Calculations on Heusler Ni2FeSi with r2SCAN meta-GGA yield an average volume per atom of 11.0 Å³/atom.
With SevenNet-l3i5 (machine-learned potential), we obtain for SrAl2ZrO6 in P4/mmm an average volume per atom of 10.3 Å³/atom.
Calculations on GeSi3C3Sn in P3m1 (+1% biaxial strain in the (0001) plane) with GFN1-xTB (tight binding) yield an average volume per atom of 14.4 Å³/atom.
With MACE-MPA-0 (machine-learned potential), we obtain for Lu2AgGa in P4/mmm (at 6 GPa) an average volume per atom of 20.4 Å³/atom.